Relaxed structures from a DFT study of these cases:
- MoO2Cl2 adsorbed on a full inhibitor layer of butanethiol (bound by BuSH + OH* → C4H9S* + H2O; 3.8 per nm²) on hydroxylated monoclinic HfO2(-111), with 2.3 terminal OH and 2.3 bridging OH per nm²
- the reaction MoO2Cl2 → MoO2Cl* + Cl* at a full inhibitor layer of butanethiol (bound by BuSH + OH* → C4H9S* + H2O; 3.8 per nm²) on hydroxylated monoclinic HfO2(-111), with 2.3 terminal OH and 2.3 bridging OH per nm²
- the reaction O-H* + MoO2Cl2 → O-MoO2Cl* + HCl at a full inhibitor layer of butanethiol (bound by BuSH + OH* → C4H9S* + H2O; 3.8 per nm²) on hydroxylated monoclinic HfO2(-111), with 2.3 terminal OH and 2.3 bridging OH per nm²
- the reaction [C4H9S]* + MoO2Cl2 → Cl* + [C4H9S]MoO2Cl at a full inhibitor layer of butanethiol (bound by BuSH + OH* → C4H9S* + H2O; 3.8 per nm²) on hydroxylated monoclinic HfO2(-111), with 2.3 terminal OH and 2.3 bridging OH per nm²
- MoO2Cl2 adsorbed on a full inhibitor layer of butanethiol (bound by BuSH + OH* → C4H9S* + H2O; 3.8 per nm²), less one molecule per cell, on hydroxylated monoclinic HfO2(-111), with 2.3 terminal OH and 2.3 bridging OH per nm²
- the reaction [C4H9S]* + MoO2Cl2 → Cl* + [C4H9S]MoO2Cl* at a full inhibitor layer of butanethiol (bound by BuSH + OH* → C4H9S* + H2O; 3.8 per nm²), less one molecule per cell, on hydroxylated monoclinic HfO2(-111), with 2.3 terminal OH and 2.3 bridging OH per nm²
- the reaction O-H* + MoO2Cl2 → O-MoO2Cl* + HCl at a full inhibitor layer of butanethiol (bound by BuSH + OH* → C4H9S* + H2O; 3.8 per nm²), less one molecule per cell, on hydroxylated monoclinic HfO2(-111), with 2.3 terminal OH and 2.3 bridging OH per nm²
- the reaction MoO2Cl2 → MoO2Cl* + Cl* at a full inhibitor layer of butanethiol (bound by BuSH + OH* → C4H9S* + H2O; 3.8 per nm²), less one molecule per cell, on hydroxylated monoclinic HfO2(-111), with 2.3 terminal OH and 2.3 bridging OH per nm²

They can include metastable forms and reference structures, such as a clean host or a free molecule. Learned potentials proposed many of the starting structures, and made any amorphous part.

A slab (C16Cl2H44Hf36MoO76S4), relaxed in r2SCAN+rVV10 with the first 45 atoms held:
179
Lattice="11.8704 0 0 -4.9449 11.0328 0 0 0 30" pbc="T T F"
H 5.751 0.775 6.004
H 0.148 4.439 6
H 6.411 8.122 6.001
O 6.536 0.742 6.556
O 0.933 4.409 6.553
O 7.196 8.091 6.554
H 7.313 2.317 6.789
H 1.708 5.995 6.787
H -3.897 9.674 6.787
O 7.827 3.063 7.194
O 2.221 6.74 7.193
O -3.384 10.418 7.194
O 10.59 0.437 7.717
O 4.985 4.115 7.717
O -0.62 7.793 7.717
O 4.18 0.523 7.891
O -1.425 4.201 7.891
O 4.84 7.878 7.891
O 1.743 1.992 8.309
Hf 9.5 2.307 8.263
O 8.008 5.67 8.308
Hf 3.895 5.984 8.263
O 2.403 9.348 8.307
Hf -1.71 9.662 8.263
Hf 6.26 0.164 8.485
O 8.253 0.694 8.528
Hf 3.756 2.563 8.468
Hf 0.655 3.841 8.484
O 2.648 4.372 8.528
Hf -1.849 6.241 8.467
Hf 6.92 7.519 8.484
O -2.957 8.05 8.527
Hf 4.416 9.918 8.467
Hf 0.508 0.409 8.787
Hf 6.774 4.087 8.787
Hf 1.168 7.764 8.787
O 5.817 2.115 9.188
O 0.213 5.793 9.187
O 6.478 9.47 9.187
O -0.555 2.245 9.378
O 5.71 5.923 9.378
O 0.105 9.6 9.378
O 8.502 3.201 9.729
O 2.897 6.879 9.728
O -2.708 10.556 9.728
O 3.71 2.778 10.435
O -1.895 6.463 10.419
O 4.362 10.131 10.435
O 6.627 0.153 10.821
O 1.028 3.846 10.797
O 7.266 7.521 10.789
O 0.2 0.306 10.948
O 6.458 3.972 10.95
O 0.867 7.658 10.955
Hf 5.495 1.983 11.304
Hf -0.102 5.651 11.267
Hf 6.153 9.338 11.281
O -1.391 4.09 11.517
O 4.221 0.406 11.554
Hf -0.277 2.302 11.575
Hf 5.983 5.968 11.586
O 4.876 7.762 11.57
Hf 0.387 9.652 11.616
O 9.632 1.67 11.708
Hf 8.52 3.508 11.731
O 4.022 5.35 11.714
O -1.574 9.036 11.726
Hf -2.692 10.872 11.737
Hf 2.918 7.174 11.751
Hf 8.37 0.108 12.001
Hf 2.779 3.775 12
Hf -2.854 7.476 11.954
O 1.767 1.819 12.328
O 8.014 5.492 12.295
O 2.432 9.133 12.361
O 7.256 1.962 12.542
O 1.622 5.642 12.544
O -3.976 9.325 12.512
O -1.101 6.573 12.812
O 4.527 2.898 12.871
O 5.18 10.247 12.862
O -0.245 2.684 13.587
O 5.96 6.287 13.641
O 0.431 10.041 13.658
O 8.882 3.583 13.851
O -2.368 10.927 13.858
O 3.282 7.178 13.953
O -3.211 7.353 14.028
O 2.475 3.727 14.103
O 3.045 11.01 14.09
Hf 1.452 1.719 14.445
Hf 7.772 5.374 14.425
Hf 2.167 9.05 14.472
Hf 7.647 1.994 14.709
O 6.514 3.782 14.715
Hf 1.949 5.674 14.705
Hf -1.121 6.891 14.738
O 0.877 7.5 14.737
Hf -3.542 9.351 14.702
O 0.245 0.112 14.773
Hf 5.183 10.563 14.808
Hf 4.548 3.173 14.889
O 5.687 1.408 15.008
O 0.05 5.092 14.987
O 9.704 1.486 15.113
O 6.393 8.759 15.057
Hf -1.337 3.506 15.165
Hf 5.054 7.234 15.227
O -1.503 8.841 15.153
Hf -0.708 10.882 15.179
O 3.236 1.694 15.506
O -2.338 5.408 15.521
O 3.959 9.026 15.509
O 3.836 5.236 15.688
O 6.786 6.245 16.022
O 0.393 2.608 16.076
S 1.235 10.234 16.744
H 0.94 2.947 16.802
S 8.726 2.826 17.031
H 6.999 6.253 16.957
O 4.918 3.548 17.061
S -2.659 10.071 17.057
H 6.038 9.753 17.322
H 10.696 0.489 17.36
H 1.135 1.111 17.441
H -0.034 4.635 17.436
S 1.777 6.225 17.402
Mo 3.652 4.59 17.701
O 2.386 3.465 17.788
H 6.962 4.275 17.754
Cl 4.76 7.049 17.821
H 8.563 5.047 17.902
H -0.531 6.253 17.917
H -0.193 8.679 17.914
C 5.882 10.619 17.978
C 1.427 0.283 18.077
C 7.992 4.131 18.08
C 0.238 5.483 18.062
C 0.631 9.33 18.216
H 3.746 10.263 18.199
H 1.448 8.719 18.6
H 4.446 0.045 18.728
H 2.183 0.654 18.772
C 4.632 10.408 18.822
C -4.738 10.815 18.836
C 0.161 10.364 19.233
H 7.561 1.668 19.266
H 7.364 9.886 19.369
H 9.402 0.246 19.459
C 0.305 5.078 19.525
H 4.74 9.53 19.462
H -0.026 0.531 19.604
H 6.162 2.672 19.572
C 8.027 3.74 19.551
H 1.025 10.939 19.582
H 1.069 4.307 19.657
H -0.655 4.603 19.766
C 7.201 2.502 19.875
H 9.066 3.57 19.859
Cl 4.101 4.733 19.937
H -1.4 9.132 20.035
H 7.659 4.59 20.14
H 1.489 6.73 20.218
H -0.243 6.97 20.358
C -0.579 9.752 20.415
C 0.551 6.23 20.485
H 3.121 0.447 20.839
H 0.091 9.084 20.966
C 7.268 2.143 21.351
C -1.134 10.811 21.36
H 6.727 1.22 21.567
H 8.304 1.999 21.672
H 4.609 0.395 21.776
C 0.609 5.768 21.933
H 6.837 2.934 21.97
H 1.425 5.057 22.08
H -0.321 5.275 22.227
H -1.675 10.358 22.193
H 0.772 6.606 22.613

A slab (C12ClH35Hf36O74S3), relaxed in r2SCAN+rVV10 with the first 45 atoms held:
161
Lattice="11.8704 0 0 -4.9449 11.0328 0 0 0 30" pbc="T T F"
H 5.751 0.775 6.004
H 0.148 4.439 6
H 6.411 8.122 6.001
O 6.536 0.742 6.556
O 0.933 4.409 6.553
O 7.196 8.091 6.554
H 7.313 2.317 6.789
H 1.708 5.995 6.787
H -3.897 9.674 6.787
O 7.827 3.063 7.194
O 2.221 6.74 7.193
O -3.384 10.418 7.194
O 10.59 0.437 7.717
O 4.985 4.115 7.717
O -0.62 7.793 7.717
O 4.18 0.523 7.891
O -1.425 4.201 7.891
O 4.84 7.878 7.891
O 1.743 1.992 8.309
Hf 9.5 2.307 8.263
O 8.008 5.67 8.308
Hf 3.895 5.984 8.263
O 2.403 9.348 8.307
Hf -1.71 9.662 8.263
Hf 6.26 0.164 8.485
O 8.253 0.694 8.528
Hf 3.756 2.563 8.468
Hf 0.655 3.841 8.484
O 2.648 4.372 8.528
Hf -1.849 6.241 8.467
Hf 6.92 7.519 8.484
O -2.957 8.05 8.527
Hf 4.416 9.918 8.467
Hf 0.508 0.409 8.787
Hf 6.774 4.087 8.787
Hf 1.168 7.764 8.787
O 5.817 2.115 9.188
O 0.213 5.793 9.187
O 6.478 9.47 9.187
O -0.555 2.245 9.378
O 5.71 5.923 9.378
O 0.105 9.6 9.378
O 8.502 3.201 9.729
O 2.897 6.879 9.728
O -2.708 10.556 9.728
O 3.712 2.76 10.428
O -1.891 6.469 10.432
O 4.363 10.134 10.434
O 6.625 0.163 10.809
O 1.015 3.85 10.789
O 7.281 7.523 10.806
O 0.189 0.296 10.944
O 6.458 3.974 10.953
O 0.865 7.658 10.952
Hf 5.51 1.971 11.29
Hf -0.118 5.658 11.267
Hf 6.16 9.342 11.285
O -1.396 4.093 11.523
O 4.882 7.764 11.547
O 4.221 0.408 11.558
Hf -0.288 2.297 11.577
Hf 5.989 5.972 11.607
Hf 0.382 9.654 11.616
O 9.626 1.676 11.718
Hf 8.512 3.512 11.743
O 4.015 5.348 11.721
Hf 2.932 7.203 11.737
O -1.573 9.028 11.731
Hf -2.693 10.862 11.742
Hf 2.766 3.763 11.947
Hf 8.366 0.112 12.004
Hf -2.85 7.467 11.993
O 1.744 1.798 12.306
O 8.027 5.488 12.31
O 2.42 9.158 12.337
O 7.235 1.967 12.544
O 1.628 5.648 12.528
O -3.968 9.324 12.529
O 4.521 2.897 12.857
O -1.049 6.572 12.865
O 5.176 10.254 12.856
O -0.256 2.711 13.593
O 5.988 6.294 13.636
O 0.415 10.022 13.661
O 8.845 3.582 13.873
O 3.267 7.235 13.893
O -2.356 10.944 13.876
O 2.389 3.658 14.01
O -3.201 7.343 14.053
O 3.041 11.028 14.086
Hf 1.452 1.716 14.445
Hf 7.752 5.387 14.461
Hf 2.165 9.059 14.468
Hf 2.026 5.635 14.575
Hf 7.631 1.99 14.736
Hf -3.557 9.339 14.721
O 0.243 0.116 14.757
Hf 4.49 3.231 14.803
O 6.478 3.787 14.81
Hf -1.061 6.878 14.805
Hf 5.188 10.558 14.809
O 0.963 7.451 14.924
O 5.678 1.408 15.103
O 9.711 1.497 15.131
O 6.386 8.758 15.056
Hf -1.339 3.498 15.178
O 0.15 5.079 15.179
O -1.493 8.828 15.16
Hf -0.709 10.89 15.203
Hf 4.995 7.202 15.267
O 3.892 5.175 15.372
O 3.226 1.757 15.537
O -2.304 5.39 15.511
O 3.949 9.047 15.473
O 0.368 2.569 16.126
O 6.784 6.291 16.057
H 0.87 3.143 16.712
S 1.185 10.084 16.755
S 8.609 2.777 17.038
H 6.845 6.186 17.008
S -2.63 10.088 17.063
H 10.785 0.539 17.286
H -0.166 8.18 17.312
H 6.076 9.792 17.282
H 1.278 1.177 17.545
H 6.712 4.19 17.471
Cl 4.434 7.077 17.683
H 1.546 7.935 17.759
C 0.713 8.641 17.772
C 5.921 10.674 17.918
C 7.621 3.953 18.03
C 1.49 0.288 18.132
H 8.213 4.866 18.141
H 3.778 10.327 18.067
H 6.711 1.41 18.667
C 4.637 10.5 18.718
H 5.368 2.531 18.787
C -4.726 10.84 18.82
H 2.242 0.549 18.881
H -0.375 9.872 19.139
C 0.383 9.084 19.186
H 9.379 0.362 19.312
C 6.282 2.196 19.296
C 7.253 3.367 19.387
H 4.716 9.642 19.389
H 7.334 9.901 19.352
H -1.014 7.497 19.545
H -0.029 0.553 19.587
H 1.274 9.524 19.648
H 8.164 3.052 19.908
H 6.803 4.165 19.99
C -0.137 7.932 20.038
H 0.62 7.142 20.087
H 5.218 0.807 20.587
C 5.932 1.629 20.664
H 6.825 1.244 21.163
H 5.495 2.394 21.311
C -0.511 8.386 21.442
H -1.282 9.158 21.406
H -0.893 7.56 22.045
H 0.354 8.807 21.96
